Computed values

When H_O in a-InGaZnO4 (cooling rate 270 K/ps) (mean over 5 sites with 1 In + 1 Ga + 2 Zn around the site) is calculated with DFT-HSE06 (remark: a learned potential made the glass; not checked against measurements; leaves out levels buried in the valence band; some of its traps are shallow in r2SCAN, and may ionise in a larger cell), the filled Kohn-Sham defect level relative to the conduction band minimum, charge -1 is -0.87 eV.